DFT results

| compound | space group | case | functional | resistivity from phonons at 300 K (in the basal plane) [μΩ cm] | resistivity from phonons at 300 K (along c) [μΩ cm] | electron-phonon coupling constant λ | electrons' mean free path at 300 K [nm] |
|---|---|---|---|---|---|---|---|
| Nb$_2$Ta$_2$CN$_3$ | P3m1, no. 156 | lattice fixed to that of Nb$_2$Mo$_2$CN$_3$ | r2SCAN meta-GGA | 44.09 | 388.5 | 0.889 | 2.300 |